DFT (LDA) run on monoclinic Al2GaInN8Sc4 (space group P2/m, no. 10), Al-site Ge, 1 of 4 replaced (remark: doubtful: it includes the strain energy of another functional's geometry) finished: substitution energy = 3.37 eV